When an ordered monolayer of the thiol C12H26S (R-SH → RS* + ½ H2, R = dodecyl) on clean copper (100) surface (3.94 molecules per nm², 1 per cell) is calculated with r²SCAN+rVV10 on rev-vdW-DF2 geometries (remark: not checked against measurements; without the metal adatoms that real thiolates bind), the grafting energy per molecule from the vapour onto the ungrafted surface (favourable when negative) is -2.70 eV.

When a C atom (in C8H20HfN2; bonded to 2 H, N and C; one of 4 alike) of the adsorbed product of the step O-H* + O-Hf(NEt2)3* → (O)2Hf(NEt2)2* + HNEt2 (earlier: Hf(NEt2)4 binds at O-H and loses NEt2 as HNEt2) on amorphous SiO2 surface at a coverage of 4.1 OH per nm² (coverage 0.69 per nm²) is calculated with HSE06 ΔSCF on r²SCAN+rVV10 geometries (remark: its lab check passed, but had no case like this; one small patch, and a learned potential made the glass; the surface is metastable, as it has a lower form; the product may have lower forms), the C 1s XPS binding energy referred to the vacuum level of the surface before adsorption and calibrated to a single measured peak is 290.63 eV.

When the addition reaction MoO2Cl2 + SiH2Cl2 → MoO(SiH2ClO)Cl3 in the gas phase is calculated with ωB97X-D3(BJ), the entropy of activation at 298 K with respect to the free reactants (singlet channel, 1 bar standard state) is -179.8 J/(mol K) and the change in zero-point energy on going from the free reactants to the singlet transition state is 3.8 kJ/mol.

We ran r²SCAN on Cu_{Sn} in rutile SnO2 (remark: the spin is unsure) and found that its number of unpaired electrons in the +1 charge state is 0.0, its number of unpaired electrons in the 0 charge state is 1, its number of unpaired electrons in the -1 charge state is 2, its m_loc(Cu), q = 0, PAW-sphere projection is 0.49 Bohr magnetons and its m_loc(Cu), q = -1, PAW-sphere projection is 1.00 Bohr magnetons.

When Si nitride Si-N scission by HCl (SiF3-NHSiH3 cluster, aqueous phase) (3 further explicit waters, etchant at 1 mol/L, its parts already together, associative path) is calculated with ωB97M-V/SMD//B3LYP-D4 (remark: this method missed its lab check), the relative electronic energy of the product complex (separated reactants set to zero) is -82.1 kJ/mol.

When the Ti(NH2)Cl4*-to-Ti(HCl)(NH)Cl3* step over the N/Ti-terminated TiN(100) facet is calculated with r²SCAN+rVV10//rev-vdW-DF2 (remark: the same calculation in rev-vdW-DF2 missed its lab check), the Ea from the adsorbed reactant is 1.48 eV.

When an O atom (bonded to 3 Ga; 3.24 Å from the defect) at interstitial H (charge -1; as H on metal; nearest metals Ga at 1.6 Å, Zn at 2.5 Å, Ga at 2.7 Å, In at 2.9 Å and In at 3.3 Å) in amorphous oxide with a metal composition of In:Ga:Zn = 1:4:1 is calculated with HSE06 on r²SCAN geometries (remark: such values missed their lab check; a learned potential made the glass; usually not the lowest form at this charge), the ¹⁷O QCC (C_Q) is 6.84 MHz.

We ran LAK on r²SCAN geometries on an O atom (neighbours Ga at 1.84 Å (which has 4 O), In at 2.10 Å (6 O), In at 2.17 Å (6 O); 2.51 Å from the defect) at an O vacancy (charge 0; the missing O was bonded to 1 In and 2 Ga; nearest metals Ga at 1.5 Å, In at 1.9 Å, Ga at 2.4 Å, Ga at 2.7 Å and Ga at 3.5 Å) in non-crystalline In-Ga oxide of metal composition In:Ga = 3:1 (remark: such values missed their lab check; a learned potential made the glass) and found that its ¹⁷O QCC (C_Q) is 4.58 MHz and its η (EFG) is 0.43.

When MoOF4 adsorbed on a full inhibitor layer of (dimethylamino)trimethylsilane (bound by SiMe3(NMe2) + H* → SiC3H9* + C2H7N; 2.7 per nm²), less one molecule per cell, on a-Al2O3 with a surface OH coverage of 7.2 per nm² (1.11 nm² cell) is calculated with r²SCAN+rVV10 (remark: one patch of a glass that a learned potential made; the slab has a lower form), the shortest distance from the molecule's F to the surface's H is 1.86 Å, the shortest distance from the molecule's Mo to the surface's O is 2.27 Å, the z(Mo, precursor) − z(top heavy atom, undisturbed layer) is -1.4 Å and the net Bader charge on the adsorbed molecule is -0.14 e.

We ran r²SCAN on a Zn atom (with a share of the trapped electrons; neighbours O at 1.90 and 1.94 Å; nearest metal Ga at 2.57 Å; 1.44 Å from the defect) at an O vacancy (charge 0; the missing O was bonded to 1 In, 1 Ga and 1 Zn; nearest metals Zn at 1.4 Å, Ga at 1.7 Å, In at 1.9 Å, Zn at 2.8 Å and Zn at 3.4 Å) in amorphous InGaZnO4 of low density (5.53 g/cm³) (remark: such values missed their lab check; a learned potential made the glass) and found that its ⁶⁷Zn quadrupolar coupling constant C_Q is 45.9 MHz and its η (EFG) is 0.14.

We ran RPBE//rev-vdW-DF2 on a (111)-oriented surface of PtAl2 (Fm-3m) (outer planes as cut: Al/Pt/Al/Al at depths of 0.0/0.9/1.7/3.4 Å) (remark: not checked against measurements) and found that its electron work function is 4.0 eV.

When an O atom (bonded to 1 Ga and 3 Zn; 1.96 Å from the defect) at an O vacancy (charge +2; the missing O was bonded to 1 Ga and 3 Zn; nearest metals Ga at 2.1 Å, Zn at 2.2 Å, Zn at 2.2 Å, Zn at 2.2 Å and Ga at 3.0 Å) in non-crystalline Ga-Zn oxide of metal composition Ga:Zn = 1:1 is calculated with r²SCAN (remark: such values missed their lab check; a learned potential made the glass; includes a lasting rearrangement of the glass), the ¹⁷O QCC (C_Q) is -3.81 MHz and the η (EFG) is 0.34.

We ran r²SCAN + spin-orbit coupling + Boltzmann transport with a constant mean free path on NbVP (Pnma) (r2SCAN structure, axes b < a < c) (remark: the same calculation in r2SCAN missed its lab check) and found that its effective carrier density derived from the magnitude of the averaged Hall coefficient at 295 K is 3.80 ×10²² cm⁻³ and its Hall mobility per nm of mean free path at 295 K is 1.40 cm²/Vs.

We ran PBEsol on HSE06 geometries on Mn_{Zn} in ZnO (charge +2, spin 3/2, about Cs symmetry, nucleus: O with 1 Mn at 1.77 Å and 3 Zn at 2.13 to 2.14 Å, 1.77 Å from the atom with the most spin) and found that its ¹⁷O isotropic hyperfine coupling constant is -2.16 MHz, its ¹⁷O dipolar hyperfine coupling T (A∥ = a_iso + 2T) is 5.13 MHz, its ¹⁷O nuclear quadrupole coupling e²Qq/h is -3.76 MHz and its integrated spin magnetization in the atom's Voronoi volume is 0.054 electrons.

When Pt(CH3)2(CO)* → Pt(CH3)2* + CO* over the Si-terminated (011) facet of PtSi (b < a < c) is calculated with harmonic transition-state theory on optB88-vdW//rev-vdW-DF2 (remark: the same calculation in rev-vdW-DF2 missed its lab check on barriers; a pose with a barely broken bond is lower), the log₁₀(k_−1/s⁻¹), reverse step, per site with θ = 1 for each reacting adsorbate, T = 300 °C is 9.3.

When atomic N adsorbed on Ru(10-11) is calculated with optB88-vdW//rev-vdW-DF2 (remark: the same calculation in rev-vdW-DF2 missed its lab check), the E_f (vs. NH3(g), H2(g)) is -0.31 eV.

When Cd on Ge's site in diamond-cubic Ge (Fd-3m) (charge -2, no free-carrier scattering, 1e20 defects/cm³, 300 K, relaxation-time approximation) is calculated with HSE06 (partly with r²SCAN force constants) + T-matrix and Boltzmann transport (remark: the same calculation in r2SCAN missed its lab check on dopants that give free carriers), the frequency at which the cumulative κL reaches 50% of its total is 0.98 THz and the phonon MFP at 50% thermal conductivity accumulation is 920 nm.

We ran optB88-vdW//rev-vdW-DF2 on the CH(SiI3)CHCHCHCH ring adsorbed on the silicon-terminated (10-11) face of hexagonal MoSi2 (remark: the same calculation in rev-vdW-DF2 missed its lab check) and found that its surface binding energy of the adsorbate, Eb (negative if bound) is -1.70 eV and its reaction energy of formation from gaseous HI, SiH4, CH4 and H2 is 2.01 eV.

When a free-standing (001) film of 6 cation layers cut from monoclinic (P21/c) HfO2 (bare) is calculated with r²SCAN+rVV10 (remark: not checked against measurements), the cation interlayer distance d_1,2, counted from the surface and averaged over the two sides of the slab is 2.631 Å, the cation interlayer distance d_2,3, counted from the surface and averaged over the two sides of the slab is 2.623 Å and the cation interlayer distance d_3,4, counted from the surface and averaged over the two sides of the slab is 2.618 Å.

We ran r²SCAN+rVV10 + harmonic transition-state theory on rescaled rev-vdW-DF2 geometries and vibrations on outward hopping of atomic O at the Ir(111) facet (1.7 O atoms/nm², from its most stable site up to 2.15 Å deep to that on the surface) and found that its decadic logarithm of the 200 °C rate coefficient in s⁻¹ is 12.0, its decadic logarithm of the 300 °C rate coefficient in s⁻¹ is 12.1 and its decadic logarithm of the 400 °C rate coefficient in s⁻¹ is 12.3.

We ran r²SCAN on an O atom (neighbours Ga at 1.93 Å (which has 5 O), Zn at 1.98 Å (4 O), In at 2.25 Å (5 O), In at 2.37 Å (5 O); 2.55 Å from the defect) at an O vacancy (charge 0; the missing O was bonded to 1 In, 1 Ga and 1 Zn; nearest metals Ga at 1.4 Å, In at 1.8 Å, Zn at 2.0 Å, In at 3.6 Å and In at 3.8 Å) in amorphous oxide with a metal composition of In:Ga:Zn = 2:1:1 (remark: not checked against measurements; a learned potential made the glass; with the core hole its sign may differ) and found that its initial-state ΔBE(O 1s) vs. the O mean in the defect-free film is -0.10 eV and its initial-state contribution to the O 1s binding energy shift, referenced to the same atom with no defect present is 0.36 eV.

When a shorted metal-ferroelectric-metal structure of Pca2_1 ZrO2(001) with Zr-terminated ZrN(111) as top and bottom electrodes (8 cation planes thick, rock-salt ZrN strained to fit the film, abrupt single-domain model, polarization counted from cubic fluorite) is calculated with r²SCAN+rVV10 (remark: not checked against measurements; the electrode is strained by up to 6.2%), the out-of-plane strain ε33 at the film's midplane (reference: bulk at the same in-plane lattice) is 0.2 %.

When NiSi (Pmmn) (r2SCAN structure, axes a < b < c) is calculated with PBEsol, the average Fermi velocity is 6.85 ×10⁵ m/s.

We ran DD-PBE0 on HSE06 geometries on V_{Si} in HfSiO4 (I4_1/amd) (charge +1, spin 3/2, about Cs symmetry, nucleus: Si with 4 O at 1.63 Å, 3.69 Å from the atom with the most spin) (remark: this charge is never the stable one; a lower, rearranged state exists; the state is in doubt; the ground state is unsure) and found that its integrated spin magnetization in the atom's Voronoi volume is 0.009 electrons.